AlN [P63mc], recoiling Al atom, wurtzite structure, bonded to 4 N, 192-atom cell at 0 K, kicked about 3° off [10-10], 59° from pointing at a bonded neighbour, on a line that passes 0.5 Å from the N atom 3.6 Å ahead, one trajectory after a recoil of 97.2 eV by r2SCAN molecular dynamics → residual Al vacancy count 1, residual N vacancy count 0.00, total number of atoms left in interstitial, off-lattice or antisite positions 1, N_repl (same-species replacements) 2, final distance of the primary recoil atom from its original lattice site 4.8 Å
fluorine occupying one sulfur site in a single layer of 2H-WS2 in vacuum with both in-plane lattice constants expanded by 2% by HSE06 (remark: such sites, shapes and spins missed their lab check) → N_↑ − N_↓ (q = -1) 0.0 μ_B, shortest F–W interatomic distance at charge -1 2.14 Å, Bader partial charge on the F atom, cell charge -1 -0.75 e
zinc-blende InP [F-43m], Si on P's site, charge 0, spin 1/2, about Cs symmetry, nucleus: In with 4 P at 2.56 to 2.57 Å, 6.47 Å from the atom with the most spin, mean of 2 alike by r2SCAN on HSE06 geometries (remark: sensitive to the k-mesh) → Voronoi spin population of the atom 0.007 electrons
amorphous In-Zn oxide (In:Zn = 1:3), O atom (bonded to 1 In and 3 Zn; 3.14 Å from the defect) at an O vacancy holding one H (charge -1; as H on metal; the missing O was bonded to 1 In and 3 Zn; nearest metals In at 1.7 Å, Zn at 1.9 Å, Zn at 2.0 Å, Zn at 2.2 Å and Zn at 3.1 Å) by r2SCAN (remark: such values missed their lab check; a learned potential made the glass; it may ionize in a larger cell; metals trap two of the electrons, and in HSE06 such forms are almost never as stable as charge +1) → C_Q (e²qQ/h) of ¹⁷O -2.46 MHz, EFG tensor asymmetry 0.30
gaseous SiH(OSiH3), name: hydrido(siloxo)silicon by G0W0@ωB97X-D3(BJ)//ωB97X-D3(BJ) → BE of occupied level 7 (levels counted from the highest, degeneracies grouped) 16.9 eV, BE of occupied level 8 (levels counted from the highest, degeneracies grouped) 19.5 eV
InAlP2 (P-4m2) with Mg on 3.12% of the In sites (3.4×10²⁰ cm⁻³), ordered alloy, periodic array of neutral dopants, at the undoped r2SCAN lattice by r2SCAN (remark: not checked against measurements) → mean Δa/a0 (free cell) -0.031 %, relative c-axis expansion expected on cell optimization 0.189 %, in-plane lattice strain (⊥ c) on relaxing the cell -0.140 %, linear lattice strain per unit dopant concentration -0.90 Å³, computed band gap change due to dopant-induced lattice strain alone -0.013 eV
amorphous SiO2 slab with an areal density of 4.1 OH per nm², etch step (*O)2SiF(OH) + HF(g) + NH3(g) → (*O)SiF2(OH) + *OH + NH3(g) (HF breaking the Si-O back bond, with NH3 as the proton's relay), one Si at the site coordinated before the step to F at 1.59 Å and O at 1.59, 1.61 and 1.63 Å, 1.45 nm² simulation cell by RPBE//r2SCAN+rVV10 (remark: r2SCAN+rVV10 missed its lab check on barriers; one patch of a glass that a learned potential made; one site of one small amorphous model; the reference surface relaxed to a lower form; the surface is metastable, as it has a lower form) → reverse activation energy from the adsorbed products 0.24 eV
regular Si-Si bond with added NH near the interface of SiO2 on Si(001), 0.2 Å deep in a-SiO2, measured from interface 2 by r2SCAN (remark: one site in one model; one charge is only metastable; a lower structure may be missing; the same calculation in HSE06 missed its lab check) → thermodynamic charge-state transition energy (+2/+1) from the top of the silicon valence band -0.26 eV, thermodynamic charge-state transition energy (+2/0) from the top of the silicon valence band -0.82 eV, thermodynamic charge-state transition energy (+1/0) from the top of the silicon valence band -1.37 eV